Simulation summary

Crystal	Space group	Case	Method	Remark	Electron effective mass m* [mₑ]	experiment
LaYH6O6	P-6	-1.2% biaxial strain in the (0001) plane	r²SCAN	-	0.59	-
Mg2TiGeO6	R3	-0.5% biaxial strain in the (0001) plane	PBE	-	1.39	-
scandium orthoaluminate (ScAlO3)	R3	R3 order with 62% unlike pairs	LAK	-	3.55	-
Ga5AlP5As	Cm	at 1 GPa	LDA	doubtful	0.24	-
BiAl3O6	Cm	-	PBEsol	doubtful	0.95	-
LaYLu2O6	Pm	+1% uniaxial strain along [100]	r²SCAN	-	0.64	-
Zn2SnGeO6	R3	-	PBEsol	-	0.18	-
Hf3ZrO8	P-4m2	-1.6% biaxial strain in the (100) plane	BLYP	-	0.92	-
Pb2CuTeO6	I4/m	+2% biaxial strain in the (001) plane	r²SCAN	-	1.17	-
CaPbTi2O6	P4mm	-	r²SCAN	doubtful	0.95	-
cubic barium metatitanate	-	-	PBE	-	0.61	BaTiO3 (P4mm): electron mass 6.5 m_e
Mg2Zn3O5	Cm	-	PBE	-	0.24	-